DFT results

Within harmonic transition-state theory on RPBE//rev-vdW-DF2, RhCl(CO)2* dissociation into RhCl(CO)* and CO* on the Al/Rh-terminated RhAl(110) surface (remark: it probably has a faster way to split) is found to have a log10 of the forward rate constant in s⁻¹ (200 °C) of 11.0, a log10 of the forward rate constant in s⁻¹ (300 °C) of 11.4, a log10 of the forward rate constant in s⁻¹ (400 °C) of 11.6, a log10 of the backward rate constant in s⁻¹ (300 °C, per site at unit coverages) of 3.5 and a log10 of the reaction probability per collision from the gas (300 °C) of 0.0.

the gas-phase reaction ZrCp2Me2 → ZrCpMe2 + Cp was studied in a collision-limit estimate on ωB97M(2)//PBE0-D3(BJ) (remark: not checked against measurements), where its log10 of an upper bound on the high-pressure rate constant in s⁻¹ (200 °C) equals -26.9, its log10 of an upper bound on the high-pressure rate constant in s⁻¹ (300 °C) equals -18.5 and its log10 of an upper bound on the high-pressure rate constant in s⁻¹ (400 °C) equals -12.5.

Within harmonic transition-state theory on RPBE//rev-vdW-DF2, the loss of one H atom from adsorbed CH2CO to the Ru(10-15) surface, leaving CHCO* and H* is found to have a log10 of the forward rate constant in s⁻¹ (200 °C) of 8.3, a log10 of the forward rate constant in s⁻¹ (300 °C) of 9.1, a log10 of the forward rate constant in s⁻¹ (400 °C) of 9.7, a log10 of the backward rate constant in s⁻¹ (300 °C, per site at unit coverages) of 4.3 and a log10 of the reaction probability per collision from the gas (300 °C) of 0.0.

An In atom (bonded to 5 O; 3.37 Å from the defect) at an O vacancy (charge +2; the missing O was bonded to 1 In and 3 Zn; nearest metals Zn at 2.1 Å, In at 2.2 Å, Zn at 2.3 Å, Zn at 2.4 Å and In at 3.4 Å) in In-Zn-O in the amorphous phase (In:Zn at. ratio 1:3) was studied in HSE06 on r2SCAN geometries (remark: such values missed their lab check, which had only other elements; a learned potential made the glass; includes a lasting rearrangement of the glass), where its quadrupole coupling C_Q of ¹¹⁵In equals -107 MHz.

the gas-phase dissociation GaMe3(NCMe)⁺ → GaMe3⁺ + MeCN (NCMe: acetonitrile) was studied in ωB97M-V//ωB97X-D3(BJ) (remark: not checked against measurements), where its dissociation energy at 0 K equals 1.46 eV.

Within transition-state theory on optB88-vdW//r2SCAN+rVV10, the reaction O-H* + Hf(NMe2)4 → O-Hf(NMe2)3* + HNMe2 (Hf(NMe2)4 = tetrakis(dimethylamido)hafnium) at a full inhibitor layer of butanethiol (bound by BuSH + OH* → C4H9S* + H2O; 5.2 per nm²) on amorphous InGaZnO4 with 6.9 OH per nm² (1.16 nm² cell, gas at 10 Pa) (remark: not checked against measurements; from a constrained structure, not a true saddle; one patch of a glass that a learned potential made; the final products' energy is unknown; the slab has a lower form; with estimated vibrations) is found to have a log10 of the net rate per site in s⁻¹, ignoring competing reactions (150 °C) of -58.4, a log10 of the net rate per site in s⁻¹, ignoring competing reactions (250 °C) of -48.3 and a log10 of the net rate per site in s⁻¹, ignoring competing reactions (350 °C) of -41.5.

The reaction O-H* + MoO2Cl2 → O-MoO2Cl* + HCl at a full inhibitor layer of butanal (bound by butanal + H* → C4H9O*; 3.0 per nm²) on hydroxylated m-ZrO2(-111) surface (4.5 bridging OH/nm²) (at a gas pressure of 10 Pa, in a 1.33 nm² simulation cell) was studied in transition-state theory on rev-vdW-DF2//r2SCAN+rVV10 (remark: not checked against measurements; a lower path may exist; from a constrained structure, not a true saddle; other bonds change too; the top may be a constrained point on the way into the layer; with estimated vibrations), where its log10 of the net rate per site in s⁻¹, ignoring competing reactions (250 °C) equals 0.3, its log10 of the net rate per site in s⁻¹, ignoring competing reactions (400 °C) equals -0.1 and its log10 of the net rate per site in s⁻¹, ignoring competing reactions (550 °C) equals -0.3.

Within transition-state theory on optB88-vdW//r2SCAN+rVV10, MoO2Cl2 adsorbed on a full inhibitor layer of (dimethylamino)trimethylsilane (bound by SiMe3(NMe2) + H* → SiC3H9* + C2H7N; 2.8 per nm²) on amorphous SiO2 surface bearing 4.1 OH groups per nm² (at a gas pressure of 10 Pa, in a 1.45 nm² simulation cell) (remark: not checked against measurements; one patch of a glass that a learned potential made; the slab has a lower form; with estimated vibrations) is found to have a log10 of the equilibrium fractional coverage by the intact molecule, ignoring reactions (400 °C) of -9.1.

Within RPBE//rev-vdW-DF2, Mo((CH3)3CN)2(N(CH3)2)2 adsorbed on Mo(110) precovered with 4.6 CN per nm² (1.75 nm² cell) (remark: the same calculation in rev-vdW-DF2 missed its lab check on clean surfaces; the surface itself rearranges; the layer rearranges into a higher form than its reference, and a lower one may exist) is found to have an adsorption energy (negative if bound) of 2.70 eV and a change in adsorption energy from the clean surface (positive if weaker) of 3.14 eV.

An In atom (bonded to 6 O; 3.08 Å from the defect) at interstitial H (charge +1; as a hydroxyl; nearest metals Zn at 2.4 Å, In at 2.6 Å, Ga at 2.7 Å, In at 3.1 Å and In at 3.1 Å) in In-Ga-Zn oxide (amorphous, 3:1:1 metal atomic ratio) was studied in r2SCAN (remark: not checked against measurements; a learned potential made the glass; without the cell's charged background, about 0.2 eV higher per unit of positive charge; with the core hole its sign may differ), where its initial-state In 1s binding-energy shift (relative to its element's mean in the defect-free film) equals -0.03 eV and its initial-state In 1s binding-energy shift (relative to the same atom without the defect) equals 0.06 eV.

gaseous AsO2F⁻ (doublet, anion of: fluorodioxoarsenic) was studied in ωB97X-D3(BJ), where its harmonic wavenumber (mode 1 of 6 in ascending order) equals 273 cm-1, its harmonic wavenumber (mode 2 of 6 in ascending order) equals 284 cm-1, its harmonic wavenumber (mode 3 of 6 in ascending order) equals 322 cm-1, its harmonic wavenumber (mode 4 of 6 in ascending order) equals 558 cm-1, its harmonic wavenumber (mode 5 of 6 in ascending order) equals 874 cm-1 and its harmonic wavenumber (mode 6 of 6 in ascending order) equals 897 cm-1.

Si on Ir's site at the 1/2⟨110⟩ 60° dislocation in iridium (space group Fm-3m) (dislocation with b = 1/2⟨110⟩ lying along ⟨110⟩ in the (111) slip plane, defect–image distance 8.1 Å along the line) was studied in RPBE on PBEsol geometries (remark: the same calculation in r2SCAN missed its lab check in other metals), where its binding energy to the dislocation (positive if they attract) equals 0.77 eV.